Calculated properties

1. NbF<sub>5</sub> + Si<sub>2</sub>H<sub>6</sub> → NbHF<sub>4</sub> + SiH<sub>3</sub>SiH<sub>2</sub>F (gas-phase ligand exchange): PW6B95-D3(BJ)//ωB97X-D3(BJ) (remark: not checked against measurements) molar reaction enthalpy Δ<sub>r</sub>H at T = 298 K 43.2 kJ mol⁻¹